ZrTi2AgN in P4/mmm by vdW-DF3-opt2 → density of states within about 0.4 eV of the Fermi energy 0.821 states/eV per atom
MoWRh6 in P-6m2 by TM → density of states within about 0.4 eV of the Fermi energy 0.767 states/eV per atom, mixing energy relative to WRh3 and MoRh3 in the P63/mmc structure -0.561 meV/atom
Sc3WZn2 in P4/mmm by DFT-HSE06 (remark: doubtful: it relaxed to a cell whose proportions differ from the given one's by over 8%) → density of states within about 0.4 eV of the Fermi energy 0.708 states/eV per atom
NiAuSn4 in P4/mmm by DFT-r2SCAN → density of states within about 0.4 eV of the Fermi energy 0.424 states/eV per atom, maximum zone-centre phonon frequency ω_max of the modelled cell 163.6 cm^-1
SrRu2SiAs in I4mm by MS1 → density of states within about 0.4 eV of the Fermi energy 0.457 states/eV per atom
Ta5TiCN5 in P3m1 by DFT-r2SCAN → density of states within about 0.4 eV of the Fermi energy 0.411 states/eV per atom
In2Ni2BiSb in P-4m2 by HSEsol → density of states within about 0.4 eV of the Fermi energy 0.336 states/eV per atom, maximum zone-centre phonon frequency ω_max of the modelled cell 185.1 cm^-1, mixing energy relative to InNiSb and InNiBi in the F-43m structure 3.415 meV/atom
Li3Rh6SiGe2 in Immm by DFT-r2SCAN → density of states within about 0.4 eV of the Fermi energy 0.249 states/eV per atom, maximum zone-centre phonon frequency ω_max of the modelled cell 477.2 cm^-1, mixing energy relative to LiRh2Ge and LiRh2Si in the Fm-3m structure 1.900 meV/atom
Pt3Au6ZnHg2 in Cmm2, (100) plane strained biaxially by -2% by DFT-HSE06 → density of states within about 0.4 eV of the Fermi energy 0.244 states/eV per atom, half-trace of the in-plane stress tensor (compression negative) -2.222 GPa
BaSrAu4 in C2/m by DFT-HSE06 → density of states within about 0.4 eV of the Fermi energy 0.310 states/eV per atom
BaPtSn3 in I4mm by DFT-r2SCAN → density of states within about 0.4 eV of the Fermi energy 0.330 states/eV per atom
Pd2AuCu2 in C2/m by DFT-HSE06 → density of states within about 0.4 eV of the Fermi energy 0.226 states/eV per atom